Simulation summary

| crystal | symmetry | case | functional | remark | a_iso(¹⁷O) [MHz] | ¹⁷O dipolar hyperfine coupling T (A∥ = a_iso + 2T) [MHz] |
|---|---|---|---|---|---|---|
| HfO2 | Pca21 | W on Hf's site, charge -1, spin 3/2, about C1 symmetry, nucleus: O with 3 Hf at 2.03 to 2.12 Å, 2.79 Å from the atom with the most spin | r2SCAN on HSE06 geometries | the electron may be partly the host's own; in a test radical the isotropic part was over 25% off the all-electron value | -11.3 | -1.16 |